Calculated properties

Calculations on Ag2AuZn2 [Immm, no. 71] with DFT-r2SCAN yield an orbital-resolved DOS at E_F for Ag 4d (eV⁻¹ per Ag atom) of 0.037, an orbital-resolved DOS at E_F for Au 5d (eV⁻¹ per Au atom) of 0.044 and an orbital-resolved DOS at E_F for Zn 3d (eV⁻¹ per Zn atom) of 0.005.
With DFT-r2SCAN, we obtain for Nb4Mo2Al3C3 [C2/c] a plasma frequency ω_p of 3.61 eV, a √⟨v_F²⟩ of 4.60 ×10⁵ m/s, a λ × ρ_0 of 18.4 ×10⁻¹⁶ Ω m², a ħω_p,min of 2.19 eV, a maximum plasma frequency of 4.20 eV and a figure of merit ρλ along the optimal transport axis of 14.3 ×10⁻¹⁶ Ω m².
Calculations on K4Ce3DyS8 [R-3m] with r²SCAN+rVV10 yield an electron effective mass of 1.10 mₑ.
Calculations on Mg3Ni2Ga [Fd-3m] with DFT-r2SCAN (remark: metallic, and in good metals electrons carry most of the heat) yield a carrier thermal conductivity at 300 K according to the Wiedemann–Franz law of 64 W/m·K, a bulk/shear modulus ratio of 1.56, a longitudinal wave velocity of 5.90 km s⁻¹, a transverse elastic wave velocity v_t of 3.47 km s⁻¹, an average elastic wave velocity v_m of 3.84 km s⁻¹, a Debye temperature T_D of 459 K and a κ_ph,min of 1.1 W/m·K.